According to AM05, TiRu3Al2 (P-3m1) has an electronic density of states near the Fermi level (within about 0.2 eV) of 0.613 states/eV per atom.
At the r2SCAN+rVV10 level, MgAsSe<sub>3</sub> (R-3) shows an absorption edge at α = 10 μm⁻¹ of 2.225 eV, a 589 nm reflectivity of 31.66 %, a refractive index at 589 nm of 3.564, an absorption index k at 589 nm of 0.174, a refractive index at 193 nm of 2.517 and an absorption index k at 193 nm of 1.561.
At the GGA-PBEsol level, Ni3In (Pm-3m) shows an electronic density of states near the Fermi level (within about 0.4 eV) of 1.141 states/eV per atom and a maximum site-projected spin moment of 0.251 μB.
According to BEEF-vdW, the (001) surface of ZnSb2 (P21/c) (8.6 Å film) has an E<sub>vac</sub> − E<sub>CBM</sub> of 4.1 eV.
At the HSE level, the (11-20) surface of TaNb2C2 (R-3m) (4.7 Å film) shows a calculated VBM–CBM gap of 0.0 eV.
According to GGA-PBEsol, Ca3Pd7Ag2 (C2/m) (remark: doubtful: it relaxed to a cell whose proportions differ from the given one's by over 8%) has an electronic density of states near the Fermi level (within about 0.4 eV) of 0.479 states/eV per atom.
According to HSE, a neutral vacancy on the yttrium sublattice (4-fold site) in Y<sub>5</sub>InGa<sub>2</sub> (I4/mcm) (32-atom cell) has an electronic density of states near the Fermi level (within about 0.4 eV) of 0.563 states/eV per atom.
At the HSE12s level, ZrRhPdAu (Pmmm) (remark: doubtful: the average over energy may be far from the value at the Fermi level itself, and can even change the other way) shows an electronic density of states near the Fermi level (within about 0.4 eV) of 0.257 states/eV per atom.
According to r²SCAN, the Ag<sub>2</sub>GeSbS<sub>4</sub>(110) surface (Pmn2<sub>1</sub>) (10.3 Å film) has a VBM depth below vacuum of 5.1 eV.
At the optB88-vdW level, a (010) surface slab of CaPtGa<sub>2</sub> (about 10 Å thick, with Ba for the outermost Ca) shows a work function of 2.0 eV.
At the vdW-DF3-opt2 level, La<sub>5</sub>RuTe<sub>4</sub> (I4/m) shows an electronic density of states near the Fermi level (within about 0.2 eV) of 0.824 states/eV per atom.
According to GGA-PBEsol, Na4CuAgCl6 (Cmmm) has a formation energy of -1.3 eV per atom.
At the r²SCAN level, Ge substituting for Al in Co3PtAl4 (P4/mmm) (1 in 16) shows a substitution energy E<sub>sub</sub> of 1.5 eV.
At the r²SCAN level, ZrCuSn (P-6m2) shows a lattice parameter a of 4.414 angstrom, a lattice parameter c of 6.690 angstrom, a theoretical density of 8.045 g cm⁻³, a mean nearest-neighbour distance of 2.702 angstrom and a shortest interatomic distance d<sub>min</sub> of 2.582 angstrom.
At the r²SCAN level, NiCu5 (P-3m1) shows a formation energy of 0.0 eV per atom.
According to mBEEF, the HfZrCoAs(001) surface (P2<sub>1</sub>/m) (14.0 Å film) has an electronic density of states near the Fermi level (within about 0.2 eV) of 0.846 states/eV per atom.
At the TPSS level, a neutral Ge-on-Te antisite (site 2 of 3) in SnGeSeTe (P3m1) (48-atom cell) shows a calculated largest E<sub>g</sub> near the Fermi energy of 0.252 eV and a calculated highest occupied to lowest unoccupied eigenvalue gap of 0.000 eV.
At the HSEsol level, a neutral vacancy on the ruthenium sublattice (next to 8 Al, 1 Ni and 5 Ru) in Ru<sub>2</sub>NiCuAl<sub>2</sub> (P4mm) (24-atom cell) shows an electronic density of states near the Fermi level (within about 0.4 eV) of 0.584 states/eV per atom.
According to HISS, the SrS<sub>3</sub>(100) surface (Aea2) (13.5 Å film) has a calculated VBM–CBM gap of 2.7 eV.
According to PET-OMAD-S (machine-learned potential), Hf<sub>2</sub>TiSnZn<sub>2</sub>N<sub>2</sub> (Amm2) has an incompressibility of 110 GPa.
At the PET-MAD-S 1.6 (machine-learned potential) level, CsRb<sub>3</sub>Br<sub>4</sub>F<sub>4</sub> (Amm2) shows an incompressibility of 22 GPa.
At the r2SCAN+SOC level, hafnium-site titanium in ordered Hf<sub>0.25</sub>Zr<sub>0.75</sub>N (P-6m2) (1 in 4) shows an electronic density of states near the Fermi level (within about 0.4 eV) of 0.269 states/eV per atom.
According to optB88-vdW, the ordered In<sub>0.4</sub>Ga<sub>0.6</sub>P(100) surface (I-4m2) (7.9 Å film) has an E<sub>vac</sub> − E<sub>CBM</sub> of 4.2 eV.
At the r2SCAN+rVV10 level, the Ba<sub>2</sub>CdZnO<sub>2</sub>S<sub>2</sub>(11-20) surface (P3m1) (10.2 Å film) shows a surface formation energy of 0.6 J/m2.
According to HSE, a neutral vacancy on the nitrogen sublattice (site 1 of 2) in Hf<sub>8</sub>C<sub>3</sub>N<sub>3</sub>S<sub>2</sub> (P-3m1) (48-atom cell, from the pure elements) (remark: doubtful: it includes the strain energy of another functional's geometry) has a ΔE<sub>f</sub> of 3.3 eV.
At the GGA-PBEsol level, the PdCu<sub>2</sub>(001) surface (I4/mmm) (4.5 Å film) shows an electronic density of states near the Fermi level (within about 0.2 eV) of 0.456 states/eV per atom.
According to r²SCAN, Sc<sub>2</sub>NiAg (P4/mmm) has a lattice parameter a of 3.213 angstrom, a lattice parameter c of 6.874 angstrom, a theoretical density of 6.002 g cm⁻³, a mean nearest-neighbour distance of 2.795 angstrom and a shortest interatomic distance d<sub>min</sub> of 2.736 angstrom.
According to GGA-PBEsol, the (100) surface of LaNiCuAl2 (P4/nmm) (10.6 Å film) has a work function of 3.8 eV.
According to DFT-LDA, germanium-site aluminum (site 1 of 6) in ordered Ge<sub>0.75</sub>Si<sub>0.25</sub> (R3m) (1 in 24) (remark: doubtful: it includes the strain energy of another functional's geometry) has a substitution energy E<sub>sub</sub> of 0.4 eV.
At the r²SCAN level, a neutral vacancy on the antimony sublattice (site 2 of 3) in Y<sub>2</sub>ZnSb<sub>4</sub> (P-4m2) (28-atom cell) shows an electronic density of states near the Fermi level (within about 0.4 eV) of 0.320 states/eV per atom.
At the DFT-LDA level, Ag<sub>4</sub>Cu<sub>4</sub>PO<sub>5</sub> (P2/c) (middle pair) shows an electronic density of states near the Fermi level (within about 0.4 eV) of 0.318 states/eV per atom.
According to PET-OMat-S (machine-learned potential), the V<sub>4</sub>GaGe(110) surface (P4/mmm) (8.9 Å film) has a surface formation energy of 1.9 J/m2.